DFT results

Compound & Space group & System & Method & Result \\
\hline
rhombohedral SrMgSeTe & R3m, No. 160 & - & PBE & elastic stiffness constant C$_{13}$ 27.78 GPa; elastic stiffness constant C$_{33}$ 76.14 GPa; elastic stiffness constant C$_{44}$ 24.57 GPa \\
monoclinic PbSi$_{2}$Ge$_{3}$ & Cm, No. 8 & under biaxial strain of +0.75% in the (100) plane & PBEsol & volume per atom 24.4 Å3/atom \\
monoclinic indium gallium aluminum arsenide (In$_{2}$GaAl$_{2}$As$_{5}$) & Cm, No. 8 & - & HSE06@PBE & calculated E$_{g}$^dir 1.299 eV \\
Hf4MoTa5Si6 & P3 & - & PET-OMAD-S (machine-learned potential) & lowest zone-center optical phonon frequency (negative if imaginary) 60.07 cm^-1 \\